First-principles data

At the r2SCAN+D3(BJ) level, the (100) surface of Ta4AlGe in I422 (12.5 Å film) shows a surface energy σ of 3.29 J m-2.
At the HSE06 level, the (010) surface of CdHgZn2Te4 in Cm (8.8 Å film) shows a surface energy σ of 0.17 J m-2.
At the MACE-MPA-0 (machine-learned potential) level, a tetragonal IrCo8(001) slab in I4/mmm, #139 (5.3 Å film) shows a surface energy σ of 2.58 J m-2.
According to r2SCAN, a rhombohedral CsHSe(11-20) slab in R3m, #160 (8.4 Å film) has a surface energy σ of 0.17 J m-2.
According to rev-vdW-DF2, a hexagonal SrBi2O6(10-11) slab in P6_3/mcm, #193 (6.6 Å film) (remark: doubtful: it includes the strain energy of another functional's geometry) has a surface energy σ of 1.14 J m-2.
According to r2SCAN+SOC, an orthorhombic MgGaNO(100) slab in Pca2_1, #29 (11.2 Å film) (remark: doubtful: it includes the strain energy of another functional's geometry) has a surface energy σ of 1.68 J m-2.
At the HSE06 level, a tetragonal AgSn4Se5(110) slab in I4/m, #87 (19.6 Å film) (remark: doubtful: it includes the strain energy of another functional's geometry) shows a surface energy σ of 0.22 J m-2.
At the MACE-MPA-0 (machine-learned potential) level, the (100) surface of Cd3Hg2SeTe4 in Imm2 (9.1 Å film) shows a surface energy σ of 0.13 J m-2.
According to PET-MAD-S 1.6 (machine-learned potential), a monoclinic InAl3P2As2(010) slab in Cm, #8 (6.0 Å film) has a surface energy σ of 0.88 J m-2.
According to EAM (force field), a cubic AuCu(110) slab in Pm-3m, #221 (6.5 Å film) has a surface energy σ of 1.32 J m-2.
At the MS-PBEl level, a tetragonal YbPb(101) slab in P4/mmm, #123 (5.5 Å film) (remark: doubtful: it includes the strain energy of another functional's geometry) shows a surface energy σ of 0.59 J m-2.
At the HSE06 level, a trigonal Na2ThF6(11-20) slab in P-31m, #162 (5.6 Å film) shows a surface energy σ of 0.32 J m-2.